Simulation summary

compound, functional, remark, 0 K thermochemical threshold energy [eV]
the gas-phase dissociative ionization e⁻ + MoCp2(NH2) → MoCp(NH2) + Cp⁺ + 2 e⁻, PBE0-D3(BJ)//ωB97X-D3(BJ), not checked against measurements, 11.63
dissociative electron attachment to gas-phase NbO(OH) producing NbO⁻ and OH, r2SCAN-D4//ωB97X-D3(BJ), not checked against measurements, 3.77
the gas-phase ion-pair formation e⁻ + ZrCl2(NEtMe) → ZrCl2⁻ + NEtMe⁺ (rearranged) + e⁻, B2GP-PLYP-D3(BJ)//ωB97X-D3(BJ), not checked against measurements, 7.92
the gas-phase dissociative electron attachment e⁻ + MoCl5(NHMe) → MoCl5⁻ + NHMe, r2SCAN-D4//ωB97X-D3(BJ), not checked against measurements, -2.29